Simulation summary

When antipolar orthorhombic (Pbca) HfO2 with Ni on 3.12% of the cation sites and compensating vacancies on 1.56% of the O sites (stress-free, one quasi-random Hf31NiO63 cell) is calculated with HSE06 on r²SCAN+rVV10 geometries (remark: not checked against measurements), the computed band gap (counting any defect levels) is 4.70 eV. When polar o-HfO2 with 6.25% of the cations replaced by Ti (in-plane cell vectors of the polar phase's (111) plane scaled by +3% biaxial strain, own orientation of lowest energy, one special quasi-random Hf30Ti2O64 cell) is calculated with HSE06 on r²SCAN+rVV10 geometries (remark: not checked against measurements), the computed band gap (counting any defect levels) is 4.71 eV. When perovskite SrTiO3 with 1 Ta for Ti and 1 N for O in 4 formula units (lowest arrangement found, stress-free, space group P4) is calculated with r²SCAN+rVV10 (remark: not checked against measurements), the computed band gap is 2.02 eV. When polar orthorhombic Hf0.5Zr0.5O2 (space group 29) with cation-site Sc at 6.25% and compensating O vacancies on 1.56% of the O sublattice ((111) film, +1% biaxial strain, Hf15Zr15Sc2O63 SQS cell, homogeneous polarization switching with polar and spacer layers interchanged) is calculated with HSE06 on r²SCAN+rVV10 geometries, the computed band gap (at the transition state) is 5.42 eV. When the (31-40)-plane 180° domain wall of wz-AlN (IDB* model, kink interval 3½ cells, step mechanism: kink motion, biaxial strain (in the plane perpendicular to the polarization axis): -1%) is calculated with HSE06 on r²SCAN+rVV10 geometries (remark: not checked against measurements; small changes of the gap are unreliable), the computed band gap (of a single domain, on the supercell's k-mesh) is 5.85 eV, the computed band gap (with the walls, on the supercell's k-mesh) is 5.72 eV, the valence band edge relative to a single domain's is 0.10 eV and the conduction band edge relative to a single domain's is -0.02 eV. When P21/c ZrO2 co-doped with 6.25% Y and 6.25% Ga on the cation sublattice, charge-compensated by vacancies on 3.12% of O sites (zero external stress, random alloy modelled by one Zr28Y2Ga2O62 SQS) is calculated with DFT-HSE06 (remark: not checked against measurements), the computed band gap (counting any defect levels) is 5.24 eV. We ran DFT-PBEsol on monoclinic (P21/c) ZrO2 with Se on 1.56% of the anion sites (Zr32O63Se supercell, cell shape and volume relaxed to zero stress) (remark: not checked against measurements) and found that its computed band gap (counting any defect levels) is 2.52 eV. When tetragonal (P42/nmc) HfO2 with Nd on 6.25% of the cation sites and compensating vacancies on 1.56% of the O sites (stress-free, one quasi-random Hf30Nd2O63 cell) is calculated with HSE06 on r²SCAN+rVV10 geometries (remark: not checked against measurements; the tetragonal cell is distorted, and is tetragonal only on average; 4f levels left out), the computed band gap (counting any defect levels) is 5.90 eV.